GGA-PBEsol predicts that Cu3TaTi2 (Pmmm) (remark: without LO-TO splitting) has an ω_max(Γ) of 241 1/cm.

r²SCAN gives BiRu2Mn (Fm-3m) (at the lattice parameters of MnRu2Sb) a net spin moment of 1.03 μ_B/atom.